HSE06 hybrid DFT gives In on Hf's site near the interface of amorphous HfO2 on amorphous In3GaZn2O8 (2.1 Å into the amorphous HfO2 from interface 1, at a site bonded to 8 O) (remark: one site in one model; shallow levels aren't counted) a stable defect charge at E_F − E_V = 0, with E_V that of a-In3GaZn2O8 of 1 e and a q at E_F = E_CBM of amorphous In3GaZn2O8 of -1 e.